Computed values

Crystal & Functional & Root-mean-square radius [nm] \\
\hline
silicon containing 1×10¹⁷ aluminum atoms per cubic centimeter at a strain of +0.6% & effective-mass theory with HSE06 parameters & 2.64 \\